Simulation summary

bare Cu(100), ordered monolayer of the thiol C12H26S (R-SH → RS* + ½ H2, R = dodecyl), 4.51 molecules per nm², 2 per cell by r2SCAN+rVV10 on rev-vdW-DF2 geometries (remark: this kind of calculation missed its lab check; without the metal adatoms that real thiolates bind; such changes were mostly too negative) -> change in work function on coating -1.96 eV